{"formula": "(10-10) tantalum mononitride surface", "sg": "P-62m", "case": "d_slab = 16.5 Å", "xc": "DFT (PBEsol)", "γ_surf [J m-2]": 2.96}
{"formula": "(10-11) ilmenite-type sodium niobium oxide surface", "case": "d_slab = 8.9 Å", "xc": "DFT (PBE)", "remark": "doubtful: it includes the strain energy of another functional's geometry", "γ_surf [J m-2]": 0.67}
{"formula": "hcp K", "sg": "P63/mmc", "case": "(0001) surface, 11.7 Å film", "xc": "DFT (PBE)", "γ_surf [J m-2]": 0.10, "lab value": "K (bcc, Im-3m): mean surface energy = 0.149 J/m²"}
{"formula": "(110) MnFePtCo surface", "sg": "P4mm", "case": "d_slab = 8.0 Å", "xc": "DFT (PBEsol)", "γ_surf [J m-2]": 2.32}
{"formula": "Lu2Si3N4O3", "sg": "P-421m", "case": "(100) surface, 11.4 Å film", "xc": "r2SCAN meta-GGA", "γ_surf [J m-2]": 2.75}
{"formula": "Ti3CN2", "sg": "C2/m", "case": "(100) surface, 4.5 Å film", "xc": "DFT (PBEsol)", "γ_surf [J m-2]": 3.69}
{"formula": "(010) TaWO4 surface", "sg": "Cmmm", "case": "d_slab = 10.7 Å", "xc": "DFT (PBE)", "γ_surf [J m-2]": 1.38}
{"formula": "(0001) ω-hafnium surface", "case": "d_slab = 10.1 Å", "xc": "DFT-LDA", "γ_surf [J m-2]": 1.95}
{"formula": "(10-10) hcp lanthanum surface", "sg": "P63/mmc", "case": "d_slab = 6.3 Å", "xc": "revPBE+D3(BJ)", "remark": "doubtful: it includes the strain energy of another functional's geometry", "γ_surf [J m-2]": 1.12}
{"formula": "(11-20) InGa3P4 surface", "sg": "P3m1", "case": "d_slab = 5.9 Å", "xc": "DFT (PBE)", "γ_surf [J m-2]": 0.62}
{"formula": "(001) Ta2VC3 surface", "sg": "Immm", "case": "d_slab = 14.0 Å", "xc": "r2SCAN meta-GGA", "remark": "doubtful: it includes the strain energy of another functional's geometry", "γ_surf [J m-2]": 3.61}
{"formula": "(101) BaCr2As2 surface", "sg": "I4/mmm", "case": "d_slab = 7.6 Å", "xc": "DFT-LDA", "remark": "not the ground state; doubtful: it includes the strain energy of another functional's geometry", "γ_surf [J m-2]": 1.27}
{"formula": "(110) xenotime yttrium orthophosphate surface", "sg": "I41/amd", "case": "d_slab = 9.7 Å", "xc": "DFT-LDA", "γ_surf [J m-2]": 1.21}
{"formula": "(001) CoAl2 surface", "sg": "P2/m", "case": "d_slab = 6.3 Å", "xc": "DFT (PBE)", "γ_surf [J m-2]": 1.64}
{"formula": "(100) lanthanum copper oxyselenide surface", "sg": "P4/nmm", "case": "d_slab = 6.1 Å", "xc": "rVV10", "remark": "doubtful: it includes the strain energy of another functional's geometry", "γ_surf [J m-2]": 0.95}
{"formula": "(100) CoNiCu surface", "sg": "Imm2", "case": "d_slab = 4.9 Å", "xc": "EAM (force field)", "γ_surf [J m-2]": 2.01}